formula; space group; system; method; result
Cu1 Ge1 Sb1 Te1; R3m, rhombohedral; -; r2SCAN+rVV10; bulk modulus K 59 GPa
vanadium molybdenum oxide (V3MoO6); R32, rhombohedral; -; r2SCAN; atomic volume 10.2 Å³ per atom
magnesium zinc sulfide (Mg2ZnS3); Cc, monoclinic; carriers: electrons; full matrix elements in PBEsol, on HSE06's bands; mobility of electrons from a full-matrix-element calculation 270 cm²/Vs
palladium boride (Pd5B2); C2/c, monoclinic; (201) surface plane; r2SCAN; work function Φ 4.79 eV
potassium zirconium telluride (KZr2Te6); Immm, orthorhombic; -; r2SCAN+rVV10; total magnetic moment per atom 0.00 μB per atom
CaZrGeO5; P-1; -; r2SCAN; surface V_O formation energy 2.84 eV
tantalum osmium boride (Ta2OsB2); P4/mnc, tetragonal; -; r2SCAN; "mass per unit volume 16.08 g cm⁻³; E_compound − E_competing phases 9 meV atom⁻¹; cohesive energy per atom 7.94 eV/atom; electronic DOS g(EF) 0.38 per eV per atom"
intermetallic WAl3; I4/mmm, tetragonal; (112) surface plane; r2SCAN; work function Φ 4.50 eV
LiNi4O5; C2/m; -; r2SCAN; "largest site-resolved magnetic moment 1.58 Bohr magnetons; saturation magnetic polarisation Js 0.00 T; abs((N_↑ − N_↓)/(N_↑ + N_↓)) at EF 0.00 %; energetic preference for ferromagnetism over the lowest-lying alternative ordering -49 meV per magnetic atom"
intermetallic Zr2Ti2Co2In5; P2/m, monoclinic; -; r2SCAN; "modulus of rigidity (G) 62 GPa; modulus of elasticity in tension 153 GPa"
barium rhodium antimonide (BaRhSb2); Cmcm, orthorhombic; -; r2SCAN; atomic volume 27.4 Å³ per atom
defect pyrochlore PbTcO3; -; compare: mixture; LDA against the same mixture relaxed again; LDA energy relative to the mixture of competing phases 40 meV atom⁻¹